LaLi3Al2 (P6/mmm), +0.5% uniaxial strain along [11-20]
functional: SOGGA
remark: doubtful: the cells may differ in a second way, such as a distortion that only some of them made, so their differences needn't come from the stated change
density of states within about 0.2 eV of the Fermi level: 0.701 states/eV per atom

Zr₄Ti₂BSb₂ (Amm2)
functional: GGA-PBEsol
density of states within about 0.2 eV of the Fermi level: 0.399 states/eV per atom

Hf₃S₃Se₂Te (P3m1)
functional: DFT-LDA
density of states within about 0.2 eV of the Fermi level: 0.194 states/eV per atom

Ca₂Ni₂Cu (Immm)
functional: rMS-RPBEl
density of states within about 0.2 eV of the Fermi level: 0.477 states/eV per atom

MgLuNi₂P₂ (P3̄m1)
functional: PBEsol+SOC
density of states within about 0.2 eV of the Fermi level: 0.430 states/eV per atom

MgNb2C (R3m)
functional: rev-vdW-DF2
density of states within about 0.2 eV of the Fermi level: 0.564 states/eV per atom
mean Fermi velocity: 2.530 10⁵ m/s

Sn2Cd2SeTe3 (R-3m), on the lattice of Sn2Hg2SeTe3
functional: GGA-PBEsol
density of states within about 0.2 eV of the Fermi level: 0.174 states/eV per atom

NbCo₂Al₅ (I4/mmm)
functional: r²SCAN
density of states within about 0.2 eV of the Fermi level: 0.137 states/eV per atom

ZrPd₆Bi (P4/mmm)
functional: r²SCAN
density of states within about 0.2 eV of the Fermi level: 0.434 states/eV per atom

YCr₂Ge₂ (I4/mmm), 7.5 GPa
functional: GGA-PBEsol
density of states within about 0.2 eV of the Fermi level: 0.477 states/eV per atom
largest spin moment on one atom: 1.768 μB

CoNiS₃ (R3̄)
functional: r²SCAN
density of states within about 0.2 eV of the Fermi level: 0.700 states/eV per atom

Sn₄C₂AsSe (P6̄m2)
functional: DFT-LDA
density of states within about 0.2 eV of the Fermi level: 0.260 states/eV per atom